FeRu2Ir8 (Cm) was studied in MACE-MPA-0 (machine-learned potential) (remark: not the ground state), where its volume equals 14 Å³/atom. MnInF3 (Ama2, No. 40) was studied in PET-OMat-S (machine-learned potential) (remark: not the ground state), where its volume equals 21 Å³/atom.